formula & system & method & remark & binding energy (positive if bound) relative to a free F atom (charge +1 before and after) [eV] & binding energy (positive if bound) relative to a free F atom (charge 0 before and after) [eV] & binding energy (positive if bound) relative to a free F atom (charge -1 before and after) [eV] & binding energy (positive if bound) relative to a free F atom (Fermi level at the VBM of 4H-SiC) [eV] & binding energy (positive if bound) relative to a free F atom (Fermi level at mid-gap of 4H-SiC) [eV] & binding energy (positive if bound) relative to a free F atom (Fermi level at the CBM of 4H-SiC) [eV] \\
\hline
C on Si's site with added F near the interface of nitrided SiO2 on the polar faces of 4H-SiC & 5.8 Å into the 4H-SiC from interface 1, the Si face, (0001), of 4H-SiC against nitrided SiO2 & HSE06 & one site in one model; not checked against measurements & 1.50 & -0.64 & 1.20 & 1.40 & -0.17 & 0.85 \\